Simulation summary

Q: What does DFT (r2SCAN) give for a dilute Al solute in SrRuO3 [R-3c] (remark: it replaces Ru; with a chemical potential of -1.2 eV for the replaced atom)?
A: The solution enthalpy referenced to the pure solute element is -6.74 eV.

Task: estimate the DFT (r2SCAN) result for an isolated Ir solute atom in Cr5Ge3 [I4/mcm, no. 140] (remark: it replaces Ge; with a chemical potential of -0.03 eV for the replaced atom).
Answer: solution enthalpy referenced to the pure solute element -1.17 eV